Simulation summary

DFT-PBEsol run on Ga5AlAs2Sb4 (space group Pmm2), neutral H interstitial, 24-atom cell, from the pure elements finished: defect formation enthalpy ΔHf = 1.23 eV
DFT-r2SCAN run on MgPb3S2Se2 (space group R3m) (remark: doubtful: it includes the strain energy of another functional's geometry) finished: formation energy = -0.85 eV per atom
DFT-r2SCAN run on CoC4N2H8O4 (space group C2/m), neutral H interstitial, 38-atom cell finished: net magnetic moment of the simulation cell (spin only) = 5 μB, maximum site-projected spin moment = 2.569 μB
vdW-DF3-opt1 run on La4SnAsS2 (space group P2/m) finished: near-Fermi-level density of states (DOS, window half-width ≈ 0.4 eV) = 0.365 states/eV per atom
DFT-r2SCAN run on Zr2PdAu3 (space group P4mm), neutral B interstitial, 24-atom cell finished: largest displacement of a host atom = 0.296 angstrom
BEEF-vdW run on thortveitite-type In2Ge2O7 (space group C2/m), Cr substituting for Ge, 1 in 8 (remark: doubtful: it includes the strain energy of another functional's geometry) finished: substitution energy = -0.46 eV
DFT-HSE06 run on Ca3NiAl3Si2 (space group P-62m) (remark: doubtful: it includes the strain energy of another functional's geometry) finished: formation energy = -0.45 eV per atom
DFT-r2SCAN run on Rb2Ni3S4 (space group Fmmm), (110) facet, 5.0 Å thick finished: average nearest-neighbor distance = 2.376 angstrom, distance between the top and bottom atomic planes of the slab = 5.238 angstrom, minimum distance between any two atoms = 2.046 angstrom
DFT-r2SCAN run on LaYGe3 (space group Cmcm) finished: formation energy = -0.83 eV per atom
DFT-r2SCAN run on TiMo2NbSe8 (space group Pmm2), neutral Ti antisite on the Mo site (site 2 of 2), 24 atoms/cell finished: near-Fermi-level density of states (DOS, window half-width ≈ 0.4 eV) = 0.548 states/eV per atom
DFT-HSE06 run on NaC2O2 (space group P21/c) finished: theoretical widest gap in the density of states around EF = 4.079 eV, theoretical electronic gap between occupied and empty levels = 4.079 eV
DFT-r2SCAN run on Li2Cu2TiS4 (space group I-42m), (001) surface, 5.6 Å film finished: γ_surf = 0.44 J/m²
OFR2 run on NiSi (space group C2/m) (remark: doubtful: it includes the strain energy of another functional's geometry) finished: formation energy = -0.41 eV per atom [experiment: NiSi (Pnma): formation enthalpy -85.9 kJ/mol]
DFT-HSE06 run on Sr2CuGe2O7 (space group P-42_1m), (100) facet, 4.1 Å thick finished: theoretical bandgap = 3.53 eV
BEEF-vdW run on Bi3Te2S (space group P-3m1), Al substituting for Bi (next to 3 S), 1 in 18 finished: theoretical electronic gap between occupied and empty levels = 0.000 eV
r2SCAN+SOC run on Au2AgSn (space group P4/mmm), Pd incorporated on the Ag sublattice, 1 in every 8 substituted (remark: doubtful: it includes the strain energy of another functional's geometry) finished: substitution energy = -0.50 eV